gaseous FCN, name: cyanogen fluoride / binary-encounter-Bethe (BEB) theory on G0W0 levels//ωB97X-D3(BJ) (remark: not checked against measurements) / electron-impact ionisation rate coefficient for Maxwellian electrons at kT = 2 eV: 2.3e-17 m³/s / electron-impact ionisation rate coefficient for Maxwellian electrons at kT = 3 eV: 3.1e-16 m³/s / electron-impact ionisation rate coefficient for Maxwellian electrons at kT = 5 eV: 2.9e-15 m³/s / electron-impact ionisation rate coefficient for Maxwellian electrons at kT = 10 eV: 2e-14 m³/s
antipolar Pbca-Hf0.25Zr0.75O2 with 12.5% of the host cations replaced by lanthanum and 3.12% of the oxygen sites left vacant to compensate, zero external stress, random alloy modelled by one Zr21Hf7La4O62 SQS / r²SCAN+rVV10 / effective CN of La: 7.1 / average bond distance of La to its bonded neighbors: 2.427 Å / effective CN of Zr: 6.5 / average bond distance of Zr to its bonded neighbors: 2.142 Å / effective CN of Hf: 6.6 / average bond distance of Hf to its bonded neighbors: 2.131 Å